DFT results

| Compound | Symmetry | System | Functional | Remark | Result |
|---|---|---|---|---|---|
| Zn2Cu4Ca | I4/mmm | - | SOGGA | - | D(E) averaged from about 0.2 eV below to about 0.2 eV above E_F 0.357 states/eV per atom |
| CuGeAsSe | R3m | Cu_{As} (q = 0), cell size N_atoms = 28 | optPBE-vdW | - | D(E) averaged from about 0.4 eV below to about 0.4 eV above E_F 0.252 states/eV per atom |
| HfGe | Fm-3m | - | PBEsol | - | volume 19.4 Å^3/atom |
| Zn4NiY | P-6m2 | - | r2SCAN | - | unit cell dimension a 5.126 angstrom; c 4.153 angstrom |
| W6Ta | I4/mmm | - | PET-OMAD-S (machine-learned potential) | without LO-TO splitting | maximum zone-center phonon frequency (no LO-TO splitting) 202 cm-1 |
| ZnHgMgS3 | P3m1 | Ag_{Hg} (site 2 of 2), 1 in every 6 substituted | r2SCAN | doubtful: the moment doesn't fit the electron count, so bands are partly filled on this k-mesh | net μ_spin per cell 0.555 μB; maximum local spin moment 0.089 μB |
| delta-molybdenum mononitride | P63mc | Cr_{Mo} (site 1 of 2), 1 in every 16 substituted | LDA | doubtful: it includes the strain energy of another functional's geometry | energy of substitution 0.13 eV |
| TaSrF7 | P21/m | (010) surface, film 14.4 angstroms in thickness | LDA | - | theoretical lowest direct band-gap energy E_dir 5.348 eV |
| fergusonite yttrium niobate | C2/c | Co_{Nb}, 1 in every 4 substituted | HSE06 | doubtful: it includes the strain energy of another functional's geometry | energy of substitution 9.56 eV |
| ordered Ga0.5Al0.5Sb | P-4m2 | V_{Sb} (q = 0) (next to 4 Ga), cell size N_atoms = 48 | HSE06 | - | theoretical largest E_g near the Fermi energy 0.349 eV; theoretical electronic gap between occupied and empty levels 0.000 eV |
| Bi3Mg4K2Rb2Sb | I4mm | - | PET-OMAD-S (machine-learned potential) | - | volume 33.6 Å^3/atom |
| Sn4S2OSe3Te2 | Pm | - | MACE-MPA-0 (machine-learned potential) | doubtful: it includes the strain energy of another functional's geometry | E_f -0.38 eV/atom |
| AlVSrS4 | P4/nbm | - | TASK | - | total magnetic moment per atom 0.29 μ_B/atom |
| Ta2Nb2W7Mo | P3m1 | Hf substituting for Nb (14-fold site), 1 in 6 | PET-MAD-S 1.6 (machine-learned potential) | - | energy of substitution 0.09 eV |
| Ni4Sr3Sb4 | I-42m | Ni_{Sb} (q = 0), cell size N_atoms = 33 | r2SCAN | - | D(E) averaged from about 0.4 eV below to about 0.4 eV above E_F 0.765 states/eV per atom |
| Zr3N2 | R-3c | (0001) surface, film 10.4 angstroms in thickness | optB88-vdW | doubtful: it includes the strain energy of another functional's geometry | surface energy per unit area 2.68 J/m2 |
| Pt3Ba | R-3m | (11-20) surface, film 4.5 angstroms in thickness | HSEsol+SOC | doubtful: it includes the strain energy of another functional's geometry | surface energy per unit area 1.46 J/m2 |
| Ti10BC5Si4 | P2/m | - | rMS-RPBEl | doubtful: it includes the strain energy of another functional's geometry | E_f -0.80 eV/atom |
| Ru4RhAl5 | P4/m | - | N12 | - | D(E) averaged from about 0.2 eV below to about 0.2 eV above E_F 0.712 states/eV per atom |
| Co2LaSiP | I4mm | O_{i} (q = 0), cell size N_atoms = 25 | r2SCAN | - | maximum host-atom displacement Δr_max 0.264 angstrom |
| ordered YCu2Sn0.5Ge1.5 | C222 | Pt_{Cu} (site 3 of 3), 1 in every 12 substituted | N12 | - | D(E) averaged from about 0.4 eV below to about 0.4 eV above E_F 0.328 states/eV per atom |
| ZnNiBa2 | R3m | - | SevenNet-0 (machine-learned potential) | without LO-TO splitting | maximum zone-center phonon frequency (no LO-TO splitting) 132 cm-1 |
| Cu3Pt | I4/mmm | (100) surface, film 9.3 angstroms in thickness | HSE06 | - | work function Φ 4.72 eV |
| Ru2Rh3Pt4 | C2/m | (100) surface, 10.9 Å film | r²SCAN+SOC | - | work function Φ 5.06 eV |